First-principles data

| formula | symmetry | case | functional | remark | result |
|---|---|---|---|---|---|
| intermetallic Sc4PtNi3(11-20) surface | R-3m, #166 | 6.7 Å thick film | HSE06 hybrid DFT | doubtful | electronic DOS in a window of about ±0.2 eV centered on the Fermi energy 0.576 states/eV per atom |
| In6P4AsSb | C2, #5 | - | optB86b-vdW | - | calculated electronic gap between occupied and empty levels 0.044 eV |
| NaO | Immm | (010) surface, 12.1 Å film | HSEsol | - | ionization potential (IP) 4.78 eV |
| TiSi3C4 | Cm | (010) surface, 7.8 Å film | r²SCAN+D3(BJ)-ATM | - | CBM depth below vacuum 3.66 eV |
| InGaSSe | Pmn21 | (100) surface, 7.7 Å film | DFT-LDA | - | E_surf 0.56 J/m² |
| B3Si | Imma, #74 | N_B (site 4 of 4), 1 out of 24 | DFT-LDA | doubtful: it includes the strain energy of another functional's geometry | ΔE_sub 2.55 eV |
| Ge2Si7C(11-20) surface | R3m, #160 | 7.5 Å thick film | vdW-DF | doubtful: it includes the strain energy of another functional's geometry | E_surf 0.97 J/m² |
| AgLiCdSiSe2S2 | P1, #1 | - | MGGAC | - | onset of the high-absorption region (α ≥ 10/μm) 3.744 eV; reflectivity R(λ = 589 nm) 16.45 %; RI at 589 nm 2.365; 589 nm extinction coefficient 0.000; RI at 193 nm 2.297; 193 nm extinction coefficient 1.325 |
| CsHSe(100) surface | P2_1/m, #11 | 9.5 Å thick film | mBEEF | - | CBM depth below vacuum 1.30 eV |
| Hf2TaSe3Te3 | Cm, #8 | neutral Ta_Hf (next to 2 Se and 4 Te), calculated in a cell of 27 atoms | r²SCAN+D3(BJ) | - | electronic DOS in a window of about ±0.4 eV centered on the Fermi energy 0.372 states/eV per atom |
| Ta2NbGe2 | P4/mbm | - | r2SCAN meta-GGA | - | ΔHf -0.36 eV atom⁻¹ |
| intermetallic ScPdAuAg | I-4m2, #119 | neutral Ag_Sc, 32-atom supercell, elemental reference states | PET-OMat-S (machine-learned potential) | - | E_form 1.80 eV |
| In6AlP7 (indium aluminum phosphide) | R3m, #160 | Zn_In (site 4 of 6), 5.56% Zn-doped | r2SCAN meta-GGA | - | cell length a 4.115 Å; c-axis length 70.60 Å; average bond length at the dopant site (4 nearest neighbors) 2.387 Å; per-atom volume change ΔV/V0 -1.307 % |
| CaPdO3 (calcium palladium oxide) | Cmcm, #63 | N_O (5-fold site), 1 out of 30 | HSE06 hybrid DFT | - | cell length a 3.074 Å; cell parameter along the b axis 9.930 Å; c-axis length 7.307 Å; average bond length at the dopant site (2 nearest neighbors) 1.959 Å; per-atom volume change ΔV/V0 0.390 % |
| HfNbTi3C5 | R3m | W substituting for Ti (site 3 of 3), 1 in 12 | HSE06 hybrid DFT | - | ΔE_sub 1.89 eV |
| InAl2P2Sb | I-4m2, #119 | - | r2SCAN meta-GGA | - | me* 0.38 m_e |